DFT results

orthorhombic rhodium(III) oxide (Rh2O3) (space group Pbcn, no. 60)
functional: DFT (r2SCAN)
r2SCAN electronic dielectric constant: 14.79

cubic InCu4Mg (space group F-43m, no. 216)
functional: DFT (r2SCAN)
ξ_clean (r²SCAN): 6357 nm
defect-free London length λL with the r2SCAN functional: 34 nm
r2SCAN product λ⟨ω²⟩ of EPC constant and mean square phonon frequency: 104 meV²
α²F-weighted log-average phonon energy from r2SCAN: 13.7 meV

tetragonal TlTh2 (space group I4/mcm, no. 140)
functional: DFT (r2SCAN)
ΔHf: -0.17 eV per atom

rhombohedral GaRh3Sr2 (space group R-3m, no. 166), wavelength: 1000, thickness: 10
functional: r2SCAN, for the best-conducting or the mean polarisation
remark: above a zero of ε1 at 1.28 eV that is too damped to count
lowest plasmon energy ħω_p (highest-conductivity or averaged polarization): 9.88 eV